Simulation summary

Crystal & Symmetry & Method & Result \\
\hline
VNi2 & Cmcm & PBEsol+SOC & net moment 0.17 μB/atom \\
Na2ZnSnTe4 & I-4 & GAM & mean electron mass 0.22 m_e \\